formula; symmetry; system; functional; remark; result
interstitial O2 molecule in amorphous In-Ga-Zn oxide (In:Ga:Zn = 1:4:1); -; charge -1, as a superoxide ion, with O bonded to Zn at 2.17 Å, In at 2.33 Å, and O bonded to In at 2.25 Å, Ga at 2.33 Å; DFT-r2SCAN; a learned potential made the glass; "oxygen–oxygen bond length 1.326 Å; harmonic wavenumber of the highest localised defect vibration (host immobilised) 1148 cm-1; mean q_Bader of that O -0.43 e"
gaseous Ir(OMe)⁻; -; anion of: methoxoiridium; ωB97M-V//ωB97X-D3(BJ); a ground state's spin is unsure; multiplicity of the electronic ground state 2
MoF5 + Si2H6 → Mo(SiH3)F4 + SiH3F (silylation, gas phase); -; -; transition-state theory with Eckart tunneling on PW6B95-D3(BJ)//ωB97X-D3(BJ); "not checked against measurements; part of the path wasn't followed, so the barrier may be higher"; "log₁₀ of the rate coefficient in cm³ molecule⁻¹ s⁻¹ at 100 °C in the high-pressure limit -17.7; log₁₀ of the rate coefficient in cm³ molecule⁻¹ s⁻¹ at 200 °C in the high-pressure limit -17.1; log₁₀ of the rate coefficient in cm³ molecule⁻¹ s⁻¹ at 300 °C in the high-pressure limit -16.8; log₁₀ of the rate coefficient in cm³ molecule⁻¹ s⁻¹ at 400 °C in the high-pressure limit -16.5"
diamond (C); -; point defect Al_C, charge +1, 2 unpaired electrons, no free-carrier scattering, 1e20 defects/cm³, 300 K, relaxation-time approximation; PBEsol (partly with r2SCAN force constants) + T-matrix and Boltzmann transport; "the same calculation in r2SCAN missed its lab check on dopants that give free carriers; leaves out scattering by the defect's spin or reorientation; rough, as its spin state depends on the k-points"; "frequency below which phonons carry 50% of the heat 5.4 THz; cutoff phonon mean free path for 50% accumulation of κ_lat 1300 nm"
methylated amorphous SiO2 (a model of SiOCH), with 2.8 Si-CH3 and 1.4 OH per nm²; -; "reaction O-H* + Ru(EtCp)(dmpd) → O-Ru(EtCp)* + Hdmpd (Ru(EtCp)(dmpd) = (2,4-dimethylpentadienyl)(ethylcyclopentadienyl)ruthenium) at a full inhibitor layer of (dimethylamino)trimethylsilane (bound by SiMe3(NMe2) + H* → SiC3H9* + C2H7N; 0.7 per nm²), 1.45 nm² cell, gas at 10 Pa"; transition-state theory on optB88-vdW//r2SCAN+rVV10; "not checked against measurements; from a constrained structure, not a true saddle; one patch of a glass that a learned potential made; the slab may have a lower form; the top may be a constrained point on the way into the layer; with estimated vibrations"; "Arrhenius activation energy for reaction from the adsorbed state (250 °C) 1.62 eV; common logarithm of the forward reaction rate coefficient (per second, from the adsorbed state) at 250 °C -1.9; log10 of the rate constant of the reverse reaction in s⁻¹ at 250 °C 4.0; log10 of the reactive sticking coefficient at 250 °C -13.5"
amorphous In-Ga-Zn-O (In:Ga:Zn = 5:1:6); -; "interstitial H (charge 0; as H on metal; nearest metals Ga at 1.8 Å, Zn at 2.6 Å, Zn at 2.7 Å, Ga at 2.7 Å and In at 3.1 Å)"; LAK on r2SCAN geometries; "not checked against measurements; a learned potential made the glass; this form is never the stable one in HSE06"; "square root of the second central moment of the full EPR spectrum due to In, Ga and H hyperfine interactions 18.2 mT; standard deviation of the full EPR spectrum due to In, Ga and H hyperfine splittings excluding the largest-contributing nucleus 8.6 mT; spin-density participation ratio normalised to a cell of about 160 atoms 0.022"
MoSi2; I4/mmm; vacancy-assisted Na migration, on Si's site, paired with a vacancy of Si; DFT-r2SCAN; "this method missed its lab check; may not be converged with the cell's size"; diffusion activation energy at constant vacancy concentration 1.06 eV
the reaction CH2OH* → CH2* + OH* on Al/Ir-terminated IrAl(110); -; -; r2SCAN+rVV10//rev-vdW-DF2; not checked against measurements; ΔEr (each adsorbed species calculated separately) -0.41 eV
amorphous In-Ga-Zn-O (In:Ga:Zn = 2:3:1); -; "O atom (bonded to 1 In and 2 Ga; 2.79 Å from the defect) at an O vacancy holding one H (charge -1; as H on metal; the missing O was bonded to 1 In and 2 Ga; nearest metals Ga at 1.6 Å, Ga at 2.2 Å, In at 2.5 Å, Ga at 2.7 Å and Ga at 3.5 Å)"; DFT-r2SCAN; "such values missed their lab check; a learned potential made the glass; it may ionize in a larger cell; metals trap two of the electrons, and in HSE06 such forms are almost never as stable as charge +1"; "¹⁷O quadrupole coupling constant (C_Q) 3.61 MHz; quadrupolar asymmetry parameter ηQ 0.55"
the gas-phase reaction SbMe2(NCO) → SbMe2 + NCO; -; -; r2SCAN-D4//PBE0-D3(BJ); not checked against measurements; bond dissociation enthalpy at 298 K 330.9 kJ/mol
orthorhombic Hf0.5Zr0.5O2 sandwiched between two TiN(111) electrodes; -; model's only Zr atom bonded to four O and one Ti in the orthorhombic Hf0.5Zr0.5O2 in a stack; PBEsol on r2SCAN geometries; "atoms' shifts narrowly missed their lab check; one small model of the interface; the stack's own moments are left out; the shift's zero is unsure by a few tenths of an eV"; initial-state Zr 3d binding-energy shift (relative to the mean line 3 to 5.5 Å from the metal in the orthorhombic Hf0.5Zr0.5O2) -1.90 eV
gas-phase dissociative ionization e⁻ + SeMe(SMe) → SeMe⁺ + SMe + 2 e⁻; -; -; PBE0-D3(BJ)//ωB97X-D3(BJ); not checked against measurements; thermodynamic energy threshold E_thr at 0 K 11.20 eV
the reaction Mo(C6H6)2* → Mo(cyclo[CCHCHCHCHCH])(C6H6)* + H* on Mo/N-terminated β-Mo2N(001); -; -; RPBE//rev-vdW-DF2; this method puts whole depositions too far uphill; ΔEr (each adsorbed species calculated separately) -1.77 eV
the gas-phase dissociative electron attachment e⁻ + ZrCl3(OEt) → ZrCl2(OEt)⁻ + Cl; -; -; ωB97M-V//ωB97X-D3(BJ); not checked against measurements; thermodynamic energy threshold E_thr at 0 K 4.04 eV
Ca-substituted polar orthorhombic ZrO2 with Ca on 3.12% of cation sites and 1.56% of the O sites vacant to compensate it; -; (111) film at +2% biaxial strain, one quasi-random Zr31CaO63 cell, uniform polarization reversal with the polar and spacer layers swapping roles; DFT-PBEsol; not checked against measurements; "polarization reversal barrier 27.5 meV per formula unit; energy difference between the reversed and initial states at fixed dopant positions 11.7 meV per formula unit; spontaneous polarization Ps (half the switched charge along c) 44.9 μC cm⁻²"
the gas-phase reaction MoOF2 → MoF2 + O; -; -; ωB97M-V//PBE0-D3(BJ); not checked against measurements; 298 K enthalpy of reaction 646.6 kJ/mol
amorphous SiO2 with one OH group to six Si (modelled as Si36O75H6); -; one CH4 molecule, at one cell's lowest site, centred 3.14 Å from the nearest atom of the undisturbed glass, closest contact H to O 2.69 Å, at rest; r2SCAN+rVV10; the glass is a bond-switching model; 13th highest harmonic frequency of the guest (host atoms fixed) 90 cm-1
amorphous InGaZnO4 of low density (4.75 g/cm³); -; O atom (bonded to 2 Ga and 1 Zn at 1.83 to 2.02 Å), defect-free, quenched sample 3; LAK on r2SCAN geometries; "such values missed their lab check; a learned potential made the glass"; ¹⁷O quadrupole coupling constant (C_Q) 5.36 MHz
TiO2(101) (anatase, clean surface); -; ordered monolayer of the phosphonic acid C18H39O3P (R-PO(OH)2 → RPO3H* + H*, R = octadecyl, H* on a surface anion), 5.17 molecules per nm², 2 per cell; rev-vdW-DF2; "this kind of calculation missed its lab check; such changes were mostly too negative; protons moved, so the layer isn't quite the equation's product"; change in work function after coating, taken as the vacuum-level step with band bending neglected -1.45 eV
NbAl3; I4/mmm; diffusion of interstitial F, in the fastest direction, within the (001) plane, under 1 bar of F2, as if the solution stayed dilute and no compound formed; RPBE + harmonic transition-state theory on rescaled r2SCAN geometries and vibrations; "not checked against measurements; a lower path may have been missed; the barrier differs much at the rougher settings that chose the path"; "common logarithm of the permeability coefficient in atoms per metre per second at 400 °C 17.1; common logarithm of the permeability coefficient in atoms per metre per second at 800 °C 17.6"
loss of one Cl atom from adsorbed MoCl5 to the Mo(110) surface, leaving MoCl4* and Cl*, at a CH3 precoverage of 7.1 per nm²; -; 1.12 nm² cell; rev-vdW-DF2; "this method missed its lab check on clean surfaces' barriers; the layer rearranges into a higher form than its reference, and a lower one may exist"; "activation barrier relative to the adsorbed reactant 0.43 eV; energy of the activated complex relative to the reactant in the gas phase -1.67 eV"
the aqueous equilibrium [Hf(OH)2(H2O)6]²⁺ + H3PO4 ⇌ [Hf(HPO4)(H2O)6]²⁺ + 2 H2O; -; ligand, in any protonation state: phosphate; ωB97M-V/SMD//B3LYP-D4 with 12 explicit outer waters plus a DLPNO-CCSD(T) correction found without them; not checked against measurements, and ωB97M-V/SMD's mean absolute error on binding constants is 1.8 log units; log_10 K (25 °C) 8.6
interfacial Cl at coincident Rh(111)/TiN(001); -; one solute atom per 1.00 nm², matched at 16:11 surface cells, rotated by 4.3°, TiN strained by 2.4% and -0.8%; RPBE; "the same calculation in r2SCAN missed its lab check; an idealized interface, with no sites tried inside the TiN"; Δ(2γ_int) per solute atom in the Rice-Wang model, solute on the Rh fracture surface (negative = embrittling) -3.10 eV
free pair of neutral yttrium and platinum atoms; -; lowest electronic state found, relative to the separate atoms; scalar-relativistic CCSD(T); not checked against measurements; "interatomic potential at 0.35 Å 10280.0 eV; interatomic potential at 0.4 Å 7077.7 eV; interatomic potential at 0.8 Å 653.0 eV; interatomic potential at 0.9 Å 393.0 eV; interatomic potential at 1 Å 238.7 eV"
the reaction Ru(acac)3* + O* → Ru(CH3C(O)CHC(CH2)O)(acac)2* + OH* on Ru(0001); -; acac: acetylacetonate; rev-vdW-DF2; "this method missed its lab check; an adsorbed state has a lower form, perhaps behind a barrier; the barrier may be too low, as DFT didn't follow the whole path"; activation barrier with respect to the separately adsorbed reactants 1.12 eV
amorphous In-Ga-O with In:Ga = 1:1; -; "O atom (bonded to 2 In and 2 Ga; 3.48 Å from the defect) at interstitial H (charge -1; as a hydroxyl; nearest metals Ga at 2.5 Å, In at 2.6 Å, Ga at 2.8 Å, In at 3.2 Å and In at 3.3 Å)"; DFT-r2SCAN; "not checked against measurements; a learned potential made the glass; metals trap two of the electrons, and in HSE06 such forms are almost never as stable as charge +1; without the cell's charged background, about 0.2 eV higher per unit of positive charge; with the core hole its sign may differ"; "initial-state contribution to the O 1s binding energy shift from the average over O atoms in the defect-free film 0.46 eV; O 1s BE shift (initial state only, same atom, defective minus pristine) -0.30 eV"
gaseous MoCp(NH2)2; -; name: diamido(cyclopentadienyl)molybdenum; ωB97M-V without VV10//ωB97X-D3(BJ); a ground state's spin is unsure; molecular dipole moment 1.42 D
Ta(NH2)F(ads) → TaF(ads) + NH2(ads) on ε-TaN(10-11) (N termination); -; -; RPBE//rev-vdW-DF2; -; activation barrier relative to the adsorbed reactant 0.66 eV
the aqueous cleavage of the B-O bond of B(OH)2-OSi(OH)3 (a cluster model of borosilicate glass) by acid hydrolysis with H3O⁺; -; 1 further explicit water, etchant at 1 mol/L, associative path; DLPNO-CCSD(T)/CBS//B3LYP-D4 plus ωB97M-V/SMD solvation; "this method missed its lab check; the change with temperature is unreliable; with so few waters the separated reactants lie too high, so the etchant seems too reactive"; "log10(k_Eyring/s⁻¹) per bond at 80 °C with 1 mol/L etchant -0.2; log10(k_Eyring/s⁻¹) per bond at 160 °C with 1 mol/L etchant 0.7"
2nd TS of Ga-N scission in GaN wet etching (etchant HF, water solvent, cluster model Ga(OH)2(H2O)-NH2); -; "3 further explicit waters, etchant at 1 mol/L, a path on which the metal first binds the new group; at this point: Ga-N breaks"; ωB97M-V/SMD//B3LYP-D4; -; "Ga-N WBO (bond to leaving group) 0.09; net atomic charge of the gallium centre from intrinsic atomic orbitals 1.41 e; IAO charge on the leaving N -0.84 e"
amorphous HfO2 with 6.7 OH per nm²; -; "F atom (bonded to Mo; one of 5 alike) of intact adsorbed MoF6, coverage 0.84 per nm²"; r2SCAN ΔSCF on r2SCAN+rVV10 geometries; "its lab check passed, but had no case like this; one small patch, and a learned potential made the glass; partly dissociated, with a bond stretched by over 18%; a bond of the surface opens"; F 1s XPS binding energy referred to the vacuum level of the surface before adsorption and calibrated to a single measured peak 689.34 eV
bare Co(0001); -; "surface Co atom (bonded to 9 Co, and to N and F of the adsorbate; 0.3 Å above the adsorbate-free surface's top heavy atom) beside reacted NF3 (split into N (on Co) and 3 × F (on Co)), coverage 1.19 per nm²"; RPBE ΔSCF on r2SCAN+rVV10 geometries; "its lab check passed, but had no case like this; other products may be lower; about the mean of a spin-split line"; Co 2p3/2 BE shift from the substrate signal -0.18 eV